In₂AlAs₃ (space group C2, #5), (100)-oriented surface, film 12.6 angstroms in thickness; BLYP (remark: doubtful: it includes the strain energy of another functional's geometry); surface formation energy 0.46 J/m²
Cd₂ZnSe₃ (space group P31m, #157), (101̄0)-oriented surface, film 12.6 angstroms in thickness; WC; electron affinity 4.20 eV
CuSe₂Cl (space group P2₁/c, #14), two-dimensional crystal, number of layers: 1; rVV10; CBM effective mass 0.96 m₀
BaRhPdSb₂ (space group P4/nmm, #129), (100)-oriented surface, film 7.0 angstroms in thickness; optB88-vdW; workfunction 3.40 eV
VCr3 (space group P4/mmm), neutral Cr-on-V antisite, 32-atom cell, Cr-rich; r2SCAN meta-GGA; defect formation enthalpy ΔH_f 0.97 eV
LaTeO₄F (space group C2/m, #12); SevenNet-0 (machine-learned potential); formation energy from the elements -2.18 eV/atom
TiTa₂Mo₆ (space group P3̄1m, #162); HSE06 hybrid DFT (remark: doubtful: it includes the strain energy of another functional's geometry); formation energy from the elements -0.11 eV/atom
Pb₅CdS₆ (space group C2/m, #12), (010)-oriented surface, film 12.3 angstroms in thickness; DFT (PBEsol); electron affinity 3.49 eV
Ni3GeSi2, (001) film, about 8 Å thick ({101} on the underlying tetragonal axes); HSE12s (remark: doubtful); workfunction 4.64 eV
FrTl2Cl3 (space group I4/mmm); N12-SX; CBM effective mass 0.56 m₀
Co₂In₃AgCu₄ (space group Amm2, #38); DFT (PBEsol); average distance from In to its 12 nearest neighbors 2.943 Å
rhombohedral Bi2Te3 (space group R-3m); r²SCAN+D3(BJ) (remark: doubtful: the k-mesh, or the interpolation on it, may be too coarse); c-axis length 31.63 Å [experiment: a = 4.38, c = 30.45 Å (tetradymite, 298 K)]
La₁₄YAl (space group P4/mmm, #123), neutral La monovacancy (site 4 of 5), 32-atom simulation cell; DFT (PBEsol); DOS near E_F (about ±0.4 eV) 1.459 states/eV per atom
HfVGe (space group P4/nmm, #129), (001)-oriented surface, film 7.2 angstroms in thickness; WC (remark: doubtful: it includes the strain energy of another functional's geometry); surface formation energy 2.37 J/m²
Cs₅F₄Cl (space group C2/m, #12); DFT (PBEsol); bulk modulus K 19 GPa
Fe₁₂Co₃Ni (space group Pm3̄m, #221); DFT-LDA; DOS near E_F (about ±0.4 eV) 1.031 states/eV per atom; spin polarization near E_F -14.06 %; G_Hill 106.7 GPa; aggregate Young's modulus Y (VRH) 277.0 GPa; maximum zone-centre vibrational frequency of the computational cell 334.1 cm⁻¹; maximum site-projected spin moment 2.466 μ_B